Simulation summary

RPBE//rev-vdW-DF2 predicts that N2O adsorbed on Ru(0001) precovered with 1.9 (MeCp) per nm² (1.59 nm² cell) (remark: the same calculation in rev-vdW-DF2 missed its lab check on clean surfaces) has an adsorption energy (negative if bound) of -0.23 eV.